First-principles data

compound & symmetry & system & functional & remark & result \\
\hline
ZrO$_{2}$ in the polar orthorhombic Pca2_1 structure with La replacing 3.12% and Ga replacing 3.12% of the cations, charge-balanced by vacancies on 1.56% of the O sites & - & stress-free, one quasi-random Zr30LaGaO63 cell & r²SCAN+rVV10 & - & tr(ε^S)/3 (static, relative) 25.3; static dielectric constant along the long a axis at fixed strain 22.3; clamped static relative permittivity along b 26.0; static dielectric constant parallel to the polarization axis c at constant strain 27.7 \\
the reaction SiClF2* → SiF2* + Cl* on Si-terminated CoSi2(111) & - & - & r²SCAN+rVV10//rev-vdW-DF2 & not checked against measurements & ΔE of reaction with adsorbates at infinite separation 0.11 eV \\
amorphous InGaZnO4 of low density (4.75 g/cm³) & - & O atom (bonded to 2 Ga and 1 Zn; 3.54 Å from the defect) at interstitial H (charge -1; as a hydroxyl; nearest metals Zn at 2.5 Å, In at 2.8 Å, Ga at 2.9 Å, In at 2.9 Å and Ga at 3.5 Å) & r²SCAN & not checked against measurements; a learned potential made the glass; it may ionize in a larger cell; metals trap two of the electrons, and in HSE06 such forms are almost never as stable as charge +1; includes a lasting rearrangement of the glass; without the cell's charged background, about 0.2 eV higher per unit of positive charge; with the core hole its sign may differ & O 1s XPS binding energy shift (initial-state approximation) referenced to the mean of all O sites in the defect-free film 0.35 eV; initial-state contribution to the O 1s binding energy shift, referenced to the same atom with no defect present 0.03 eV \\
ILa$_{2}$Ni$_{2}$ & P$\bar{6}$m2, hexagonal & r2SCAN structure & r²SCAN & without dispersion, so weakly bound layers or chains may lie too far apart & ⟨v$_{F}$⟩ 2.74 ×10⁵ m/s \\
a single Cu adatom on Rh(111) & - & unreacted with the surface & RPBE & the same calculation in r2SCAN+rVV10 missed its lab check & adatom binding energy E$_{b}$, free-atom reference (positive = bound) 2.58 eV \\
amorphous In-Ga-Zn-O (In:Ga:Zn = 2:1:1) & - & Zn atom (bonded to 4 O; 2.62 Å from the defect) at interstitial H (charge -1; as a hydroxyl; nearest metals In at 2.4 Å, In at 2.6 Å, Zn at 2.6 Å, In at 2.6 Å and In at 3.3 Å) & r²SCAN & not checked against measurements; a learned potential made the glass; it may ionize in a larger cell; metals trap two of the electrons, and in HSE06 such forms are almost never as stable as charge +1; without the cell's charged background, about 0.2 eV higher per unit of positive charge; with the core hole its sign may differ & Zn 1s XPS binding energy shift (initial-state approximation) referenced to the mean of all Zn sites in the defect-free film -0.08 eV; initial-state contribution to the Zn 1s binding energy shift, referenced to the same atom with no defect present -0.08 eV \\
Si(AsH$_{2}$)(SiH$_{3}$)(OH)-SiH$_{3}$(aq) & - & before any attack on the bond shown by the dash & ωB97M-V/SMD//B3LYP-D4 & - & Wiberg bond order between the central Si and the leaving Si 0.95; central Si atomic charge (IAO) 0.63 e; IAO charge on the leaving Si 0.35 e; HOMO energy level (E$_{HOMO}$) -8.806 eV; lowest virtual orbital energy ε$_{L}$ (possibly a diffuse state) 0.796 eV \\
wurtzite GaN with Y on 33.3% of the cation sites & - & (0001) film at -1% biaxial strain, one quasi-random Ga32Y16N48 cell, single domain & PBEsol & not checked against measurements & e$_{33}$ 1.63 C m⁻²; e$_{31}$ -0.71 C m⁻²; e$_{15}$ -0.44 C m⁻²; piezoelectric modulus e$_{31}$,f of a laterally clamped film -1.61 C m⁻² \\